Calculated properties

When SrCu9Si4 (I4/mcm, #140) is calculated with r²SCAN, the heat of formation is -0.24 eV/atom. We ran r²SCAN on La4PdPt3 (Pmm2) and found that its real part of the dielectric constant at a wavelength of 633 nm is 2.5 and its imaginary dielectric function ε_2(633 nm) is 14. When Cs7Np3O6Cl12 (I-43d, #220) is calculated with r2SCAN+rVV10, the heat of formation is -2.54 eV/atom. We ran r2SCAN+U on Rb2Mn(SO4)F3 (P2_1/c, #14) and found that its energy above hull (E_hull) is 0.0 meV atom⁻¹ and its mass density is 3.51 g/cm³. When LaCuMgSe3 (P2_1/m, #11) is calculated with r²SCAN, the elastic tensor component C44 is 30.3 GPa, the elastic tensor component C55 is 31.0 GPa, the elastic tensor component C66 is 35.2 GPa, the elastic tensor component C15 is -9.6 GPa, the elastic tensor component C25 is -3.3 GPa and the elastic tensor component C35 is -7.3 GPa. We ran r²SCAN on V8Cr2Ir (C2/m, #12) and found that its rigidity modulus is 69.6 GPa, its Young's modulus E is 190 GPa, its Poisson's ratio is 0.36, its mass density is 8.26 g/cm³, its bulk modulus B is 231 GPa and its universal anisotropy index A^U is 1.1. When MoIr2 (Cmcm, #63) is calculated with r²SCAN, the reflectance at a wavelength of 450 nm is 63 %, the reflectance at a wavelength of 550 nm is 62 %, the reflectance at a wavelength of 633 nm is 61 % and the reflectance at a wavelength of 650 nm is 61 %. We ran r2SCAN+rVV10 on C7H7BrN2O (P-1) and found that its zz component of the O electric-field-gradient tensor in its principal axis system is -14.9 ×10²¹ V/m², its O-site field-gradient asymmetry parameter is 0.08, its unsigned quadrupole coupling constant (QCC) of O is 9.20 MHz, its highest O NQR frequency is 2.76 MHz, its zz component of the Br electric-field-gradient tensor in its principal axis system is 4.79 ×10²¹ V/m² and its Br-site field-gradient asymmetry parameter is 0.60. We ran r²SCAN on La5Ge2Sb (I4/mcm, #140) and found that its ρ × λ (worst axis) is 52.8 ×10⁻¹⁶ Ω m² and its spin polarization of the current is 25 %. When YCuMo2O8 (P1, #1) is calculated with r²SCAN, the zz component of the Y electric-field-gradient tensor in its principal axis system is 8.88 ×10²¹ V/m², the Y-site field-gradient asymmetry parameter is 0.22, the zz component of the Cu electric-field-gradient tensor in its principal axis system is -7.19 ×10²¹ V/m², the Cu-site field-gradient asymmetry parameter is 0.38, the unsigned quadrupole coupling constant (QCC) of Cu is 38.2 MHz and the highest Cu NQR frequency is 19.6 MHz. When Hf2ZrNiPd3As4 (Pm) is calculated with r²SCAN, the ρ × λ (worst axis) is 310 ×10⁻¹⁶ Ω m². When CaRhIn2 (Cmcm, #63) is calculated with r²SCAN, the calculated band-gap energy is 0.00 eV. We ran r²SCAN on La2NiPdGe4 (Amm2) and found that its number of electrons in occupied 5d states per La atom is 2.2, its centre of gravity of the occupied La 5d states with respect to the Fermi energy is -2.58 eV, its number of electrons in occupied 4f states per La atom is 0.2, its centre of gravity of the occupied La 4f states with respect to the Fermi energy is -1.75 eV, its number of electrons in occupied 3d states per Ni atom is 8.9 and its centre of gravity of the occupied Ni 3d states with respect to the Fermi energy is -2.10 eV. We ran HSE on HfTiS4 (C2/m) and found that its calculated band-gap energy is 1.14 eV. We ran r2SCAN+rVV10 on C4H7Al3FN2O12P3 (P-1) and found that its heat of formation is -1.78 eV/atom. When Ta2MoAu (P4/mmm, #123) is calculated with r²SCAN, the density of electronic states at ε_F is 0.70 per eV per atom. When KNbB2O6 (Pmn2_1, #31) is calculated with r²SCAN, the number of electrons in occupied 2p states per O atom is 4.9 and the DOS-weighted average of E − E_VBM over occupied O 2p states is -2.59 eV. When Sr3Tm2UP6 (C2/m, #12) is calculated with r2SCAN+rVV10, the m_e* is 9.30 mₑ. We ran r2SCAN+rVV10 on OsHCl6 (P-1, #2) and found that its largest spin magnetic moment in an atom-centered sphere is 1.48 μ_B. We ran HSE on CaYb(CN2)Br2 (Cm) and found that its calculated band-gap energy is 3.08 eV. We ran r2SCAN+rVV10 on La3GaSb (P21/m) and found that its rigidity modulus is 29.8 GPa, its Young's modulus E is 74.3 GPa, its Poisson's ratio is 0.25, its mass density is 6.33 g/cm³, its bulk modulus B is 48.1 GPa and its universal anisotropy index A^U is 0.39. When K3Lu(PO4)2 (P2_1/m, #11) is calculated with r²SCAN, the elastic tensor component C44 is 40.9 GPa, the elastic tensor component C55 is 34.7 GPa, the elastic tensor component C66 is 25.3 GPa, the elastic tensor component C15 is 2.3 GPa, the elastic tensor component C25 is 4.5 GPa and the elastic tensor component C35 is 6.5 GPa. We ran r2SCAN+rVV10 on ordered Ba1.5Sr0.5Pt (C2/m, #12) and found that its ρ × λ (worst axis) is 53.6 ×10⁻¹⁶ Ω m². When Pu3Br7Cl (P3m1) is calculated with r2SCAN+rVV10, the Pu–Cl nearest-neighbor distance is 2.83 Å and the Pu–Br nearest-neighbor distance is 2.90 Å.